Computed values

According to HSE, Y$_{4}$AsBiSb$_{2}$ [Cmmm] (-2.4% biaxial strain in the (001) plane) has a volume of 27.8 Å^3/atom.
At the GGA-PBEsol level, Mg$_{2}$Lu$_{3}$In [P$\bar{3}$m1] shows a volume of 24.3 Å^3/atom.